First-principles data

formula  system  theory  remark  result
bare TiN(100)  tricarbonyl(1,3-cyclohexadiene)ruthenium adsorbed on a full inhibitor layer of acetic acid (bound by AcOH → C2H3O2* + ½ H2; 5.6 per nm²), 1.78 nm² cell, gas at 10 Pa  transition-state theory on optB88-vdW//r²SCAN+rVV10  not checked against measurements; its electronic state is in doubt; with estimated vibrations  log10 of the equilibrium fractional coverage of the molecular (non-dissociated) precursor state at 250 °C, ignoring its reactions -9.8
α-cristobalite SiO$_{2}$(101) surface with 4.9 single silanol groups per nm²  N atom (in C4H12NSi; bonded to H, C and Si; accepting an H bond from O, donating an H bond to O) of the adsorbed product of the step O-H* + SiH2(NHtBu)2 → O-SiH2(NHtBu)* + tBuNH2, adsorbed at a surface density of 0.61 × 10¹⁴ per cm²  r²SCAN ΔSCF on r²SCAN+rVV10 geometries  its lab check passed, but had no case like this; the product may have lower forms  N 1s XPS binding energy referred to the vacuum level of the surface before adsorption and calibrated to a single measured peak 404.04 eV
the reaction H2O* + O* → 2 OH* on Si-terminated C54-TiSi2(111)  -  harmonic transition-state theory on rev-vdW-DF2  this method missed its lab check on barriers  lg(k$_{f}$/s⁻¹) at 200 °C, site-normalised, unit coverages 12.1; lg(k$_{f}$/s⁻¹) at 300 °C, site-normalised, unit coverages 12.0; lg(k$_{f}$/s⁻¹) at 400 °C, site-normalised, unit coverages 11.9; 300 °C reverse rate constant per site at unit coverages, log10(k/s⁻¹) 10.6
HfO2/SiO2 on Si(001)  O atom (bonded to 1 Si at 1.66 Å and 1 Hf at 1.99 Å with an angle of 130°; 2.7 Å from the defect's centre; 2.6 Å into the amorphous SiO2 from the SiO2/HfO2 interface nearest the channel's lower face) at an O vacancy (charge 0; 2.2 Å into the amorphous SiO2 from the Si/SiO2 interface at the channel's lower face) in a stack  HSE06 ΔSCF  atoms' shifts narrowly missed their lab check; one small model of the interface  XPS binding-energy shift of O 1s from the same atom's defect-free value -0.26 eV
loss of one H atom from adsorbed CH$_{3}$C(C)OH to the Ir(211) surface, leaving CH$_{2}$C(C)OH* and H*  -  harmonic transition-state theory on RPBE//rev-vdW-DF2  -  log10 of the rate constant of the forward reaction in s⁻¹ at 200 °C 3.3; log10 of the rate constant of the forward reaction in s⁻¹ at 300 °C 4.9; log10 of the rate constant of the forward reaction in s⁻¹ at 400 °C 5.9; 300 °C reverse rate constant per site at unit coverages, log10(k/s⁻¹) 4.2
vacant O site near the boundary between Al$_{2}$O$_{3}$ and GaN(0001)  4.7 Å into the amorphous Al2O3 from interface 2, the N face, (000-1), of GaN against Al2O3, total charge +1, reaction: H in the O vacancy → the vacancy + H on a nearby anion  r²SCAN + transition-state theory with a kT/h prefactor  one path at one site in one model; not checked against measurements  log10(k$_{forward}$ [s⁻¹]), ZPE included, at 125 °C -27.7; log10(k$_{forward}$ [s⁻¹]), ZPE included, at 400 °C -10.9
clean Cu(111) surface  intact adsorbed CH3, adsorbed at a surface density of 1.14 × 10¹⁴ per cm²  r²SCAN on r²SCAN+rVV10 geometries  -  work function of the adsorbate-covered surface 4.48 eV
single W atom adsorbed at a close-packed step of Mo(110)  -  transition-state theory on PBEsol with r²SCAN+rVV10's prefactor  the same calculation in r2SCAN+rVV10 missed its lab check on barriers; the prefactor is assumed, and may be tenfold off  exchange-mediated step-descent rate per path, 25 °C 93 s⁻¹; exchange-mediated step-descent rate per path, 100 °C 10000 s⁻¹; exchange-mediated step-descent rate per path, 250 °C 2.3e+06 s⁻¹; exchange-mediated step-descent rate per path, 400 °C 4.5e+07 s⁻¹
polar orthorhombic (Pca21) HfO2 with Al on 6.25% of the cation sites and compensating vacancies on 1.56% of the O sites  (111) film at 0% biaxial strain, one quasi-random Hf30Al2O63 cell, uniform polarization reversal with oxygen crossing the cation planes, through Pbcm  HSE06 on r²SCAN+rVV10 geometries  -  computed band gap (at the transition state) 5.18 eV
non-crystalline In-Ga oxide of metal composition In:Ga = 1:1  Ga atom (bonded to 4 O at 1.80 to 1.89 Å) (the lower in coupling of 2 such), quenched structure 4, no defects  r²SCAN with semicore states  such values missed their lab check; a learned potential made the glass  ⁷¹Ga QCC (C_Q) -17.7 MHz
CH$_{2}$CCHCH/Rh(111)  -  rev-vdW-DF2  -  minimum bond length from adsorbed-species carbon to surface rhodium 1.99 angstrom; longest carbon-hydrogen bond length in the adsorbate 1.11 angstrom; r$_{max}$(C–C), adsorbate-internal bonds 1.44 angstrom
clean W(110) surface  reaction ZrCp(NMe2)3 → C11H22N3Zr* + H* (by C-H scission; ZrCp(NMe2)3 = (cyclopentadienyl)tris(dimethylamido)zirconium) at a full inhibitor layer of aniline (bound by aniline → C6H6N* + ½ H2; 2.0 per nm²), 1.48 nm² slab cell, gas phase at 10 Pa  transition-state theory on r²SCAN+rVV10  not checked against measurements; assumes that the H is carried off; its electronic state is in doubt; with estimated vibrations  log10(r$_{net}$ / s⁻¹) per site at 150 °C, competing reactions neglected 0.7; log10(r$_{net}$ / s⁻¹) per site at 250 °C, competing reactions neglected -0.8; log10(r$_{net}$ / s⁻¹) per site at 350 °C, competing reactions neglected -1.8
a 4-atom Cu cluster on bare RuAl(110)  lowest form found, unreacted with the surface  PBEsol  the same calculation in r2SCAN+rVV10 missed its lab check  binding energy per atom relative to isolated adatoms (positive = bound) 0.29 eV; binding energy of one atom to the rest of the adsorbed cluster, relative to an isolated adatom (positive if bound) 0.53 eV; E$_{f}$/atom, referenced to the bulk metal 0.29 eV; per-atom atomization energy of the supported cluster, to free atoms and the bare surface 3.79 eV; E_2 + E_2 − E$_{N}$ (adsorbed clusters, N the total number of atoms) 0.59 eV
the reaction Ti(CH3CH(CH2)CH3)I3* → TiI3* + CH3CH(CH2)CH3* on Al-terminated γ-TiAl(110)  -  harmonic transition-state theory on r²SCAN+rVV10//rev-vdW-DF2  the same calculation in rev-vdW-DF2 missed its lab check on barriers; the slab's lower magnetic state isn't used  log10 of the rate constant of the forward reaction in s⁻¹ at 200 °C 8.6; log10 of the rate constant of the forward reaction in s⁻¹ at 300 °C 9.3; log10 of the rate constant of the forward reaction in s⁻¹ at 400 °C 9.8; 300 °C reverse rate constant per site at unit coverages, log10(k/s⁻¹) 8.8
non-crystalline In–Ga–Zn oxide with [In]:[Ga]:[Zn] = 2:1:1  O atom (bonded to 1 In, 1 Ga and 1 Zn at 1.86 to 2.12 Å), quenched structure 7, no defects  r²SCAN with semicore states  such values missed their lab check; a learned potential made the glass  C_Q (e²qQ/h) of ¹⁷O 3.33 MHz
wurtzite GaN with Ca on 8.33% of the cation sites and Hf on 8.33% of the cation sites  stress-free, one quasi-random Ga40Ca4Hf4N48 cell  r²SCAN+rVV10  -  mean net Bader charge of Ga 1.65 e; mean net Bader charge of Ca 1.46 e; mean net Bader charge of Hf 2.35 e; mean net Bader charge of N -1.69 e